Computed values

Q: What does DFT-r2SCAN give for interstitial H in amorphous InGaZnO4 (cooling rate of 270 × 10¹² K/s) (q = +1, hydroxyl site: O coordinated by Zn (2.08 Å), In (2.22 Å), In (2.25 Å), next O 2.07 Å away from H) (remark: a learned potential made the glass; this method's wavenumbers just missed their lab check)?
A: The harmonic wavenumber of the O–H stretching mode is 3620 cm-1, the O-H bond length is 0.971 Å and the Bader charge of H is 0.60 e.

Task: estimate the DFT-r2SCAN result for interstitial H in amorphous In-Ga-Zn oxide (In:Ga:Zn = 3:1:2) (charge -1, as a hydroxyl whose O is bonded to Zn at 2.02 Å, In at 2.24 Å, with the next O 1.86 Å from H) (remark: a learned potential made the glass; this method's wavenumbers just missed their lab check).
Answer: harmonic wavenumber of the O–H stretching mode 3349 cm-1, O-H bond length 0.985 Å and Bader charge of H 0.57 e

Task: estimate the DFT-r2SCAN result for H interstitial in an amorphous Ga-Zn mixed oxide (Ga:Zn = 2:1 by moles of metal) (q = -1, hydroxyl site: O coordinated by Ga (1.94 Å), Zn (2.10 Å), Zn (2.12 Å), next O 2.19 Å away from H) (remark: a learned potential made the glass; this method's wavenumbers just missed their lab check).
Answer: harmonic wavenumber of the O–H stretching mode 3647 cm-1, O-H bond length 0.971 Å and Bader charge of H 0.59 e

Task: estimate the DFT-r2SCAN result for hydrogen interstitial defect in amorphous In-Ga-Zn oxide of metal composition In:Ga:Zn = 4:1:1 (defect charge -1, hydroxyl bridging Zn and In via its O, with bonds of 1.92 and 2.26 Å respectively, H to next O 1.97 Å) (remark: a learned potential made the glass; this method's wavenumbers just missed their lab check).
Answer: harmonic wavenumber of the O–H stretching mode 3570 cm-1, O-H bond length 0.974 Å and Bader charge of H 0.60 e

Q: What does DFT-r2SCAN give for interstitial H in amorphous In-Zn oxide (In:Zn = 5:1) (charge +1, as a hydroxyl whose O is bonded to Zn at 2.17 Å, In at 2.19 Å, In at 2.34 Å, with the next O 2.55 Å from H) (remark: a learned potential made the glass; this method's wavenumbers just missed their lab check)?
A: The harmonic wavenumber of the O–H stretching mode is 3714 cm-1, the O-H bond length is 0.969 Å and the Bader charge of H is 0.56 e.